First-principles data

crystal, space group, system, theory, remark, electron effective mass [m_0], lab value
Fe2Se3O9, "P63/m, No. 176", "ε = +3% along [0001], all other strain components zero", PBEsol, not the ground state, 1.74, -
Zr2PbSrO6, "Pmm2, No. 25", -, LDA, doubtful, 0.67, -
GeHf3O8, "P2/m, No. 10", -, optB88-vdW, -, 0.56, -
GaAlY4N6, "Cm, No. 8", lattice parameters set to In4AlGaN6 values, PBE, -, 0.32, -
CdHgSTe, P2, "+3% biaxial strain in the (100) plane, other dimensions held", PBE, -, 0.20, -
B2O3, "R-3c, No. 167", (0001) in-plane biaxial strain of +2%, rev-vdW-DF2, -, 0.64, -
SnGeS3Se, "P1, No. 1", (001) in-plane biaxial strain of -1.5%, optB86b-vdW, -, 0.33, -
Be4I5Br3, "P1, No. 1", (001) in-plane biaxial strain of -0.5%, GLLB-SC, -, 0.89, -
SnGeSi14, "P-42m, No. 111", -, PBE, -, 0.27, -
HfSnO2S, "P4/mmm, No. 123", 4 GPa, PBE, -, 0.13, -
CdBaSbF, "P4/nmm, No. 129", -, PBEsol, doubtful: the gap is so narrow that the bands may be inverted, 0.19, -
willemite-II Si3N4, I-43d, -2.4% uniaxial strain along [111], GFN1-xTB (tight binding), -, 0.77, "Si3N4 (amorphous): electron mass = 0.5 m_e (film, approximate value)"
In5Cl9, R-3c, at 6 GPa, r2SCAN, -, 0.48, -
PbCaTe2, "P4/mmm, No. 123", (001) in-plane biaxial strain of +0.8%, LDA, -, 0.12, -
TaK2AsO6, "Fm-3m, No. 225", -, PBE, -, 0.36, -
InGa2Al2As5, Cm, -1% uniaxial strain along [010], PBE, -, 0.04, -
SnGeSi2O8, "C2/m, No. 12", -, r2SCAN, -, 0.33, -
cubic HfO2, Fm-3m, -, PBE, -, 0.85, -
MnLi2O2F, "Cc, No. 9", "(001) plane strained biaxially by +2%, remaining dimensions unchanged", PBEsol, -, 0.64, -
W4S7Se, "P3m1, No. 156", (0001) in-plane biaxial strain of +0.5%, GFN1-xTB (tight binding), -, 0.59, -
GeSi2O6, "C2, No. 5", uniaxial strain ε = +1% along [001], PBE, -, 0.63, -
NbScO4, "P-4m2, No. 115", -, PW91, doubtful, 0.63, -
LiF, -, -, GLLB-SC, -, 0.91, -
SnSe, -, ultrathin sheet, PBEsol, doubtful, 0.09, -
ZnSnO2, "P4mm, No. 99", -, LDA, -, 0.46, -
LiInHf2O6, Pmm2, -, PW91, -, 0.59, -
Ti2SrBaO6, "Cm, No. 8", -, PBE, -, 1.16, -
Ge5SiP6, Cm, "+2.4% uniaxial strain along [100], other dimensions held", LDA, doubtful: the gap is so narrow that the bands may be inverted, 0.28, -
ZnSiO3, Cm, -, r2SCAN, -, 0.35, -
CdCaAsBr, "Pmm2, No. 25", -, PBE, -, 0.25, -
MnPbCl2I2, -, ultrathin sheet, revPBE, doubtful, 2.19, -
TiSiO4, "P-6m2, No. 187", -, r2SCAN+D3(BJ), doubtful, 6.57, -